DFT results

crystal, system, theory, remark, result
adsorbate-free Ti(0001), "reaction H2O → OH* + H* (dissociative adsorption), 1.19 nm² slab cell", RPBE//r2SCAN+rVV10, r2SCAN+rVV10 missed its lab check on barriers; its electronic state is in doubt; r2SCAN+rVV10's magnetism here may be an artefact, activation energy with respect to the adsorbed reactant 0.27 eV; transition state energy with respect to the isolated reactants -0.10 eV; activation energy of the reverse reaction 2.60 eV
otherwise clean Si(001)-(2×1) surface, "reaction I* + H* → HI(g) (recombinative desorption) at facing atoms of two dimer rows (Si-I and Ge-H), 2.36 nm² slab cell", RPBE//r2SCAN+rVV10, "r2SCAN+rVV10 missed its lab check on barriers; a state with two lone dangling bonds may have a lower, spin-polarized form; no saddle was found", E_a 1.47 eV
Mo(110) with a 0.5 ML p(2×1) O overlayer in threefold hollow sites, "reaction MoO2Cl2 → MoO2Cl* + Cl* (dissociative adsorption), 1.12 nm² slab cell", RPBE//r2SCAN+rVV10, r2SCAN+rVV10 missed its lab check on barriers; a lower path may exist; a structure isn't fully relaxed; its electronic state is in doubt; other bonds change too; the path was followed in a higher electronic state, reaction barrier referenced to the starting point of the path 0.57 eV
α-cristobalite SiO2(101) with 4.9 single silanols per nm², "reaction O-Mn(iPr-amd)* + HCOOH → O-Mn(O2CH)* + HiPr-amd (co-reactant's ligand exchange; following O-H* + Mn(iPr-amd)2 → O-Mn(iPr-amd)* + HiPr-amd; the grafted Mn is bonded to one O and one OH of the surface; iPr-amd = N,N'-diisopropylacetamidinato), 1.63 nm² cell", r2SCAN+rVV10, this method missed its lab check on barriers; no saddle was found; the barrier from the intact adsorbed state is unknown, "reaction barrier referenced to the starting point of the path 0.00 eV; energetic span of the reaction path, desorption included (largest rise from any state to a later one) 1.69 eV"
H-passivated Si(111), "reaction Cl(g) + H* → HCl(g) (abstraction by a radical) at a surface Si atom, periodic cell with a 1.15 nm² cross section", RPBE//r2SCAN+rVV10, "r2SCAN+rVV10 missed its lab check on barriers; a lower path may exist; a state is metallic, and so sensitive to the k-mesh; other bonds change too; the surface has already gained unpaired spins", ΔE‡ relative to the adsorbed reactants 0.59 eV
bare InP(110), "reaction SiH3(NiPr2) → SiH3* + NiPr2* (dissociative adsorption), 1.47 nm² cell", r2SCAN+rVV10, this method missed its lab check on barriers; a lower path may exist, activation energy with respect to the adsorbed reactant 1.18 eV; transition state energy with respect to the isolated reactants 0.31 eV; activation energy of the reverse reaction 0.72 eV; energetic span of the reaction path (largest rise from any state to a later one) 1.18 eV
"amorphous Si₂N₂O with surface concentrations [NH₂] = 1.7 nm⁻², [OH] = 3.4 nm⁻² and [NH] = 3.4 nm⁻²", "etch step (*N)(*O)2SiF + H2O(g) → (*O)2SiF(OH) + *NH (H2O breaking the Si-N back bond), reactive Si (initial bond lengths to F, O, O, N of 1.59, 1.62, 1.62, 1.70 Å), scission of the 1.70 Å bond, 1.18 nm² supercell", HSE06-D3(BJ)//r2SCAN+rVV10, "r2SCAN+rVV10 missed its lab check on barriers; a lower path may exist; its edge-sharing tetrahedra may be unusually reactive; one patch of a glass that a learned potential made; one site of one small amorphous model; the path runs on past a lower adduct; the surface is metastable, as it has a lower form", reaction barrier measured from the adsorbed initial state 1.70 eV; barrier height relative to the separated reactants 0.89 eV; back-reaction barrier from an intermediate 1.20 eV
"hydroxylated β-Ga₂O₃(010) (5.8 nm⁻² terminal OH, 5.8 nm⁻² bridging OH)", "etch step *Ga + *OH + HF(g) + NH3(g) → *Ga-F + H2O(g) + NH3(g) (HF turning OH into H2O, with NH3 as the proton's relay), periodic slab with a lateral area of 1.37 nm²", RPBE//r2SCAN+rVV10, not checked against measurements; a barrierless path may exist; a better way to the gas may need less; a higher saddle may lie on the way; no saddle was found, "kinetic barrier from the starting point of the reaction pathway 1.00 eV; overall reaction barrier, taken as the greatest climb from any state to a later one on the energy profile including desorption 1.03 eV"
"GaP (110) surface, no adsorbates", "etch step *PH + HCl(g) → Cl (on 1 Ga) + *PH-H (HCl splitting its H-Cl bond; once the site has reacted with 1 HCl), lateral cell area of 1.25 nm²", ωB97M-V//r2SCAN+rVV10, not checked against measurements, reaction barrier with respect to the adsorbed reactant 1.06 eV; TS energy relative to separated reactants 0.37 eV; activation energy of the reverse reaction 0.96 eV
amorphous form of HfF₄, "ligand transfer F* + SiHCl(CH3)2 → H* + SiFCl(CH3)2, which hands H to a top Hf atom (originally bonded to 6 F), lateral cell area of 1.39 nm²", ωB97M-V//r2SCAN+rVV10, r2SCAN+rVV10 missed its lab check on barriers; one site of one small amorphous model, "reaction barrier with respect to the adsorbed reactant 1.29 eV; TS energy relative to separated reactants 0.41 eV; E_a,rev (from the adsorbed products) 0.38 eV; effective barrier including desorption, defined as the largest rise from any state to a later state 1.67 eV"
(10-10) surface of GaN with one NH₂ group on each outermost gallium atom and one hydrogen atom on each outermost nitrogen atom, "reaction N-H* + InMe3 → N-InMe2* + CH4 (first ligand exchange), periodic cell with a 0.99 nm² cross section", r2SCAN+rVV10, this method missed its lab check on barriers; a lower path may exist, "ΔE‡ relative to the adsorbed reactants 1.41 eV; E_TS relative to the separated reactants 0.27 eV; E_a,rev (from adsorbed products) 1.64 eV; overall barrier for reaction and desorption, taken as the largest uphill energy difference from any earlier to any later state 1.41 eV"
slab of AlN(10-10) with one OH adsorbed at each top-layer Al site and one H at each top-layer N site, "etch step *Al + *OH + HF(g) + HF(g) → *Al-F + HF(g) + H2O(g) (HF turning OH into H2O, with a second HF as the proton's relay), periodic slab with a lateral area of 0.93 nm²", HSE06-D3(BJ)//r2SCAN+rVV10, "not checked against measurements; the surface is metastable, as it has a lower form", "reaction barrier measured from the adsorbed initial state 0.46 eV; barrier height relative to the separated reactants -1.00 eV; reverse barrier height measured from the adsorbed product state 0.25 eV; overall reaction barrier, taken as the greatest climb from any state to a later one on the energy profile including desorption 1.08 eV"
vitreous La₂Si₂O₇, "reaction Si-O + CH3OH → Si-OCH3 + H-O of one molecule with one Si-O bond, one scissile bond (1.62 Å, chosen for a low TS), attacked Si center bound to 4 O, leaving-group O to 1 Si and 2 La at 85° and 125° to the scissile bond", PBE0-D3(BJ) on r2SCAN+rVV10 geometries, "barely checked against measurements; a learned potential made the glass; other bonds change too; probably about 0.2 eV too low, to judge by coupled cluster on molecules; the search is unsure in glasses with a metal; includes the molecule's move from another atom, where it may react more easily", E_act with respect to the molecule's most favorable state next to the bond 1.09 eV
(0001) surface of β-Si₃N₄ terminated by NH₂ (6.0 nm⁻²) and NH (6.0 nm⁻²), "etch step (*N)2(*NH)SnF + HF(g) + H2O(g) → (*N)2SnF2···*NH2 + H2O(g) (HF adding across the Sn-N back bond (to *NH), with H2O as the proton's relay; Sn in place of the reacting Si atom), periodic slab with a lateral area of 1.50 nm²", RPBE//r2SCAN+rVV10, r2SCAN+rVV10 missed its lab check on barriers; a lower path may exist, reaction barrier measured from the adsorbed initial state 1.53 eV
otherwise clean Ge(001)-(2×1) surface, "reaction NH2* → NH* + H* (decomposition of an adsorbed fragment; the group's H moves to a surface Ge atom that is two bonds from its site, and its N atom bonds to a surface Ge atom that is bonded to its site) at neighbouring atoms of two dimers in one row (Ge-NH2 and Ge-H), 2.56 nm² slab cell", HSE06-D3(BJ)//r2SCAN+rVV10, "r2SCAN+rVV10 missed its lab check on barriers; a spin crossing wasn't calculated; a state with two lone dangling bonds may have a lower, spin-polarized form; may be too high, as neighbouring dimers tilt alike at a saddle", E_a 2.11 eV
H-terminated diamond(110), "reaction NH2(g) + H* → NH3(g) (abstraction by a radical) at a surface C atom, 1.07 nm² slab cell", RPBE//r2SCAN+rVV10, r2SCAN+rVV10 missed its lab check on barriers, "activation energy with respect to the adsorbed reactant 0.14 eV; transition state energy with respect to the isolated reactants 0.16 eV; activation energy of the reverse reaction starting from the adsorbed products 0.89 eV; energetic span of the reaction path, desorption included (largest rise from any state to a later one) 0.16 eV"
fivefold-coordinated site on the α-AlF₃ (01-12) surface, "ligand transfer F* + SiCl3(CH3) → Cl* + SiFCl2(CH3), which hands Cl to a top Al atom (originally bonded to 5 F), lateral cell area of 1.92 nm²", r2SCAN+rVV10, this method missed its lab check on barriers, "reaction barrier with respect to the adsorbed reactant 0.29 eV; TS energy relative to separated reactants -0.57 eV; E_a,rev (from the adsorbed products) 0.25 eV"
hydroxylated m-HfO₂(-111) with 2.3 terminal and 2.3 bridging OH per nm², "reaction O-H* + Si3H8 → O-SiH2(SiH3)* + SiH4 (first ligand exchange), periodic cell with a 1.31 nm² cross section", r2SCAN+rVV10, this method missed its lab check on barriers, "ΔE‡ relative to the adsorbed reactants 0.91 eV; E_TS relative to the separated reactants 0.03 eV; E_a,rev (from adsorbed products) 1.89 eV; overall barrier for reaction and desorption, taken as the largest uphill energy difference from any earlier to any later state 0.91 eV"
"hydroxylated α-Al₂O₃(0001), with 15.3 bridging OH per nm²", "reaction O-H* + Al(acac)3 → O-Al(acac)2* + Hacac (first ligand exchange), periodic cell with a 1.37 nm² cross section", rev-vdW-DF2//r2SCAN+rVV10, r2SCAN+rVV10 missed its lab check on barriers; a higher saddle may lie on the way; crowded by its periodic images; other bonds change too, "ΔE‡ relative to the adsorbed reactants 0.96 eV; E_TS relative to the separated reactants -0.37 eV; E_a,rev (from adsorbed products) 0.04 eV"
bare Cu(110), "reaction NH3 → NH2* + H* (dissociative adsorption), 1.08 nm² cell", RPBE//r2SCAN+rVV10, r2SCAN+rVV10 missed its lab check on barriers, activation energy with respect to the adsorbed reactant 1.57 eV; transition state energy with respect to the isolated reactants 1.15 eV; activation energy of the reverse reaction 1.04 eV
"H-passivated InN(0001), except at the reaction site", "reaction H2O(g) + Cl* → OH* + HCl(g) (exchange with a surface group; the molecule's H atom bonds to the surface group's Cl atom, and the rest of the molecule stays on the surface) at a surface In atom, 3/4 ML H, with an H-terminated In neighbour, 1.30 nm² supercell", ωB97M-V//r2SCAN+rVV10, not checked against measurements; no saddle was found, activation energy with respect to the adsorbed reactant 2.10 eV
bare InAs(110), "reaction H2 → H* + H* (dissociative adsorption), 1.57 nm² cell", rev-vdW-DF2//r2SCAN+rVV10, r2SCAN+rVV10 missed its lab check on barriers, activation energy with respect to the adsorbed reactant 1.50 eV; transition state energy with respect to the isolated reactants 1.45 eV; activation energy of the reverse reaction 0.91 eV; energetic span of the reaction path (largest rise from any state to a later one) 1.50 eV
2 × 1 H-covered (001) surface of cubic 3C-SiC, "reaction AlCH3(g) + H* → AlH(CH3)* (insertion in a surface bond) at a surface Si atom, 1.52 nm² slab cell", RPBE//r2SCAN+rVV10, not checked against measurements, activation energy with respect to the adsorbed reactant 0.70 eV; transition state energy with respect to the isolated reactants 0.72 eV; activation energy of the reverse reaction 1.85 eV
amorphous Hf2Si2O5N2, "reaction Hf-N + HCl → Hf-Cl + H-N of one molecule with one Hf-N bond, at the bond with the lowest transition state found", r2SCAN on r2SCAN+rVV10 geometries, "barely checked against measurements; a learned potential made the glass; probably about 0.2 eV too low, to judge by coupled cluster on molecules; the search is unsure in glasses with a metal; the molecule may have easier ways to react; the attacked bond doesn't fully break", E_act with respect to the molecule's most favorable state next to the bond 0.43 eV
"zinc-blende ZnS(110) covered with one H₂S per outermost Zn, of which one third are split into SH and H", "reaction S-H* + TiCl4 → S-TiCl3* + HCl (first ligand exchange), 1.22 nm² slab cell", RPBE//r2SCAN+rVV10, r2SCAN+rVV10 missed its lab check on barriers; the reference surface relaxed to a lower form, "activation energy with respect to the adsorbed reactant 0.77 eV; transition state energy with respect to the isolated reactants 1.18 eV; activation energy of the reverse reaction starting from the adsorbed products 0.39 eV; energetic span of the reaction path, desorption included (largest rise from any state to a later one) 1.18 eV"
vitreous MgSiO₃, "reaction Si-O + H2 → Si-H + H-O of one molecule with one Si-O bond, local environment of one typical 1.63 Å bond: 4 O around the attacked Si, 1 Si and 2 Mg around the leaving O, whose remaining bonds make 117° and 125° with that bond", rev-vdW-DF2 on r2SCAN+rVV10 geometries, "barely checked against measurements; a learned potential made the glass; other bonds change too; probably about 0.2 eV too low, to judge by coupled cluster on molecules; the search is unsure in glasses with a metal; the highest of 3 saddles; includes the molecule's move from another atom, where it may react more easily; a higher saddle may lie on the way", E_act with respect to the molecule's most favorable state next to the bond 1.95 eV
pristine wurtzite ZnO(10-10), "etch step SF4(g) → F (on 2 Zn) + SF3 (on 1 O) (SF4 breaking its S-F bond), periodic slab with a lateral area of 1.34 nm²", r2SCAN+rVV10, not checked against measurements; a barrierless path may exist; the path starts from an adduct; the saddle covers only a later part of the step, reaction barrier measured from the adsorbed initial state 0.07 eV; barrier height relative to the separated reactants -1.43 eV
2×1-reconstructed Si(100) surface with each dimer atom capped by a single hydrogen atom, "reaction Si-H* + LaCp3 → Si-La(C5H5)2* + CpH (ligand exchange on a hydrogen-ended surface), periodic cell with a 1.18 nm² cross section", RPBE//r2SCAN+rVV10, not checked against measurements, "ΔE‡ relative to the adsorbed reactants 1.22 eV; E_TS relative to the separated reactants 1.70 eV; E_a,rev (from adsorbed products) 0.10 eV; overall barrier for reaction and desorption, taken as the largest uphill energy difference from any earlier to any later state 1.70 eV"
bare (100)-oriented MgO substrate, "etch step COF2(g) → COF (on 1 Mg and 1 O) + F (on 2 Mg), with the surface's Mg-O parted (COF2 breaking its C-F bond), periodic slab with a lateral area of 1.41 nm²", RPBE//r2SCAN+rVV10, not checked against measurements; a lower path may exist; the path starts from an adduct; the saddle covers only a later part of the step; the saddle may be that of another motion, kinetic barrier from the starting point of the reaction pathway 0.31 eV; barrier height relative to the separated reactants -0.18 eV
amorphous SiO_x (x = 1.5) in a supercell of composition Si₄₄O₆₆, "reaction Si-O + NH3 → Si-NH2 + H-O of one molecule with one Si-O bond, mean of representative bonds, n = 3", PBE0-D3(BJ) on r2SCAN+rVV10 geometries, "barely checked against measurements; the glass is a bond-switching model; probably about 0.2 eV too low, to judge by coupled cluster on molecules; at some sites it includes the molecule's move from another atom, where it may react more easily", E_act with respect to the molecule's most favorable state next to the bond 2.35 eV
bare (110)-oriented GaAs substrate, "etch step (*As)(*Br)GaBr2 → the surface without it + GaBr3(g) (GaBr3 leaving; once the site has reacted with 3 Br2), periodic slab with a lateral area of 1.35 nm²", r2SCAN+rVV10, not checked against measurements; no saddle was found, E_a 1.11 eV
clean InN(11-20), "reaction Ga (adatom) + In (top layer) → Ga (top layer) + In (adatom) (an adatom's exchange into the top layer), 1.40 nm² cell", rev-vdW-DF2//r2SCAN+rVV10, not checked against measurements, "forward activation energy, maximum minimum-to-transition-state rise 1.10 eV"